DFT results

Within DFT (PBEsol), a (100) film of ZrCo2P2 (about 7 Å thick (on the ordered crystal's own axes), with Mn for the outermost Co) is found to have a net magnetization of 0.47 μB per atom.